First-principles data

formula; space group; functional; remark; result
Ag2Al2GeS6; C2/m; DFT-r2SCAN; -; "m_e* at 17° from a 0.51 m_e; effective electron mass in the b direction 0.68 m_e; electron effective mass at 17° from the normal to the ab plane 1.7 m_e"
Li2Pb3NpSe6; C2/m; r2SCAN+rVV10; -; "Np–Se nearest-neighbor distance 2.82 Å; Li–Se nearest-neighbor distance 2.83 Å; Pb–Se nearest-neighbor distance 3.00 Å"
Ca2AlVO6; P2_1/c; r2SCAN+SOC; -; "VB spin splitting 0.00 meV; linear-in-k valence-band spin-splitting parameter 0.00 eV Å; conduction-band spin splitting Δ_c 0.00 meV; CB spin-splitting coefficient α 0.00 eV Å"
HgPtCl5; C2/c; r2SCAN+rVV10; -; "400–700 nm absorption cross section per volume of a sphere in water in the small-particle limit 5.9 μm²/μm³; 700–1350 nm absorption cross section per volume of a sphere in water in the small-particle limit 13 μm²/μm³"
LiPdGaF6; P-31c; DFT-r2SCAN; -; "occupation n_2p per F atom 5.6; band center ε_2p − E_VBM of occupied F states -3.34 eV"
Na2PmYS4; P2/m; r2SCAN shifted to the HSE06 gap; 4f levels left out; "absorption threshold for vertical transitions at α = 1 μm⁻¹ 3.80 eV; calculated absorption onset relative to the band gap 0.65 eV; absorption threshold for vertical transitions at α = 10 μm⁻¹ 3.92 eV; direct optical absorption coefficient α at λ = 589 nm 0.00 per μm; theoretical maximum power conversion efficiency of a 0.5 μm thick solar cell from direct absorption 0.6 %"
La3AgN; Cmcm; r2SCAN+rVV10; -; "Im ε_inter at ħω = 0.5 eV 70; Im ε_inter at ħω = 0.75 eV 52; Im ε_inter at ħω = 1 eV 34; Im ε_inter at ħω = 1.25 eV 22; Im ε_inter at ħω = 1.5 eV 20; Im ε_inter at ħω = 2 eV 11"
Ti2In2C; R-3m; DFT-r2SCAN; -; "occupation n_2p per C atom 3.4; occupied C 2p band center relative to the Fermi level -3.50 eV"